First-principles data

Compound & Symmetry & Case & Method & Shortest Ti-Si distance (among the unstrained crystal's neighbours, at the highest stress) [Å] & Longest Ti-Si distance (among the unstrained crystal's neighbours, at the highest stress) [Å] & Shortest Si-Si distance (among the unstrained crystal's neighbours, at the highest stress) [Å] & Longest Si-Si distance (among the unstrained crystal's neighbours, at the highest stress) [Å] \\
\hline
TiSi2 & Cmcm & C49 structure, axes a < c < b, in shear on (010) along [001], other stresses relaxed & r²SCAN & 2.5 & 3.11 & 2.29 & 2.56 \\